Calculated properties

Task: estimate the r²SCAN result for Bi at the Sb position (Bi_Sb) in Pt5SnSb (P4/mmm, #123) (1 of 4 replaced).
Answer: density of states N(E) averaged over approximately E_F ± 0.4 eV 0.377 states/eV per atom

Task: estimate the LDA result for Ge3C5 (Cm, #8).
Answer: hole effective mass (harmonic mean over directions) 0.480 mₑ

Task: estimate the r²SCAN result for the (100) surface of U2Pd2Sn (P4/mbm) (7.4 Å film) (remark: doubtful: it includes the strain energy of another functional's geometry).
Answer: surface energy γ 1.35 J/m^2

Task: estimate the HISS result for the (11-20) InAlO3 surface (R3c, #161) (5.1 Å thick).
Answer: VBM depth below vacuum 7.89 eV